Computed values

Compound; Symmetry; Case; Functional; Remark; Result
GeO2; P42/mnm; cleavage on the (100) plane, rutile-type structure, cut between atomic planes 0.50 Å apart, with O outermost on both sides; DFT (r2SCAN); -; "tensile stress across the cleavage plane when rigidly opened by 1.4 Å 10.3 GPa; tensile stress across the cleavage plane when rigidly opened by 1.9 Å 4.74 GPa; tensile stress across the cleavage plane when rigidly opened by 2.6 Å 2.29 GPa; tensile stress across the cleavage plane when rigidly opened by 3.6 Å 0.41 GPa"
Ru; P63/mmc; cleavage through a sheet of Fe on Ru sites in the (0001) plane, 3.95 Fe per nm² or 1 per 4 primitive cells of the plane, neutral cell, cut between atomic planes 2.13 Å apart; DFT (r2SCAN); -; tensile stress across the cleavage plane when rigidly opened by 2.2 Å 7.42 GPa
Cu3Pd; Pm-3m, #221; cleavage along the (111) plane, Cu₃Au-type, interplanar spacing 2.12 Å at the cut, Cu and Pd exposed on both fracture surfaces; DFT (r2SCAN); -; "tensile stress across the cleavage plane when rigidly opened by 0.15 Å 13.5 GPa; tensile stress across the cleavage plane when rigidly opened by 0.3 Å 20.0 GPa; tensile stress across the cleavage plane when rigidly opened by 0.45 Å 22.0 GPa; tensile stress across the cleavage plane when rigidly opened by 0.6 Å 21.5 GPa; tensile stress across the cleavage plane when rigidly opened by 0.8 Å 18.8 GPa; tensile stress across the cleavage plane when rigidly opened by 1.05 Å 14.9 GPa"
Cu; Fm-3m, #225; cleavage along a (100) plane doped with Te at Cu sites, Te coverage 3.92 atoms nm⁻² or 1 per 4 primitive 1×1 cells, no net cell charge, cleavage through a 1.79 Å interlayer gap; DFT (r2SCAN); -; tensile stress across the cleavage plane when rigidly opened by 2.2 Å 3.14 GPa
Co; P63/mmc; cleavage on the (10-11) plane, cut between atomic planes 1.56 Å apart; DFT-PBEsol; -; "tensile stress across the cleavage plane when rigidly opened by 1.05 Å 30.1 GPa; tensile stress across the cleavage plane when rigidly opened by 1.4 Å 21.3 GPa; tensile stress across the cleavage plane when rigidly opened by 1.9 Å 11.5 GPa; tensile stress across the cleavage plane when rigidly opened by 2.6 Å 4.22 GPa; tensile stress across the cleavage plane when rigidly opened by 3.6 Å 0.63 GPa"
MoSi2; I4/mmm, #139; cleavage along a (001) plane doped with Hf at Mo sites, C11b structure, 2.44 Hf per nm² or 1 per 4 primitive cells of the plane, charge-neutral cell, cleaved between atomic planes 1.33 Å apart, Si-terminated on both sides; DFT (r2SCAN); -; tensile stress across the cleavage plane when rigidly opened by 2.2 Å 4.88 GPa
Si3N4; P63/m; cleavage through a sheet of interstitial H in the (10-10) plane, β-Si3N4-type structure, 4.53 H per nm² or 1 per primitive cell of the plane, neutral cell, cut between atomic planes 1.24 Å apart, with Si outermost on both sides; DFT (r2SCAN); the guest affects this cut only indirectly; "tensile stress across the cleavage plane when rigidly opened by 0.25 Å 49.4 GPa; tensile stress across the cleavage plane when rigidly opened by 0.45 Å 56.4 GPa; tensile stress across the cleavage plane when rigidly opened by 0.65 Å 53.1 GPa; tensile stress across the cleavage plane when rigidly opened by 0.9 Å 44.5 GPa; tensile stress across the cleavage plane when rigidly opened by 1.4 Å 21.7 GPa; tensile stress across the cleavage plane when rigidly opened by 2.2 Å 5.16 GPa"
Si2Ti; Fddd, #70; cleavage along the (111) plane, C54 cell with b < a < c, bulk interplanar distance d = 0.93 Å at the cut, Si top layer on both cleavage surfaces; DFT (r2SCAN); r2SCAN probably overstates the clean faces' magnetism; "tensile stress across the cleavage plane when rigidly opened by 0.15 Å 15.4 GPa; tensile stress across the cleavage plane when rigidly opened by 0.3 Å 24.2 GPa; tensile stress across the cleavage plane when rigidly opened by 0.45 Å 28.2 GPa; tensile stress across the cleavage plane when rigidly opened by 0.6 Å 29.1 GPa; tensile stress across the cleavage plane when rigidly opened by 0.8 Å 27.6 GPa; tensile stress across the cleavage plane when rigidly opened by 1.05 Å 23.5 GPa"
Rh; Fm-3m, #225; cleavage along a (111) plane doped with Bi at Rh sites, Bi coverage 4.0 atoms nm⁻² or 1 per 4 primitive 1×1 cells, no net cell charge, cleavage through a 2.19 Å interlayer gap; DFT (r2SCAN); -; "tensile stress across the cleavage plane when rigidly opened by 0.25 Å 22.0 GPa; tensile stress across the cleavage plane when rigidly opened by 0.45 Å 25.6 GPa; tensile stress across the cleavage plane when rigidly opened by 0.65 Å 24.0 GPa; tensile stress across the cleavage plane when rigidly opened by 0.9 Å 19.8 GPa; tensile stress across the cleavage plane when rigidly opened by 1.4 Å 11.3 GPa; tensile stress across the cleavage plane when rigidly opened by 2.2 Å 3.75 GPa"
SeZn; F-43m, #216; cleavage along the (111) plane, complementary Zn- and Se-terminated surfaces, initial interplanar distance 2.45 Å at the cleavage plane; DFT (r2SCAN); -; "tensile stress across the cleavage plane when rigidly opened by 0.15 Å 7.65 GPa; tensile stress across the cleavage plane when rigidly opened by 0.3 Å 11.6 GPa; tensile stress across the cleavage plane when rigidly opened by 0.45 Å 13.4 GPa; tensile stress across the cleavage plane when rigidly opened by 0.6 Å 13.7 GPa; tensile stress across the cleavage plane when rigidly opened by 0.8 Å 13.4 GPa; tensile stress across the cleavage plane when rigidly opened by 1.05 Å 12.1 GPa"